Computed values

formula & space group & theory & remark & effective mass of electrons [m_e] \\
\hline
CoAlCl6 & C2/m & SCAN+rVV10 & doubtful & 5.73 \\
ordered BeS0.5Te0.5 & Pmc2_1 & r2SCAN meta-GGA & doubtful & 0.38 \\